First-principles data

crystal & symmetry & theory & mean atomic volume [Å³ per atom] \\
\hline
KRbCu₂ZrTe₄ & P2 & SevenNet-l3i5 (machine-learned potential) & 32.6 \\
Zr₂V₂CN₃ & Cmmm & r²SCAN & 10.8 \\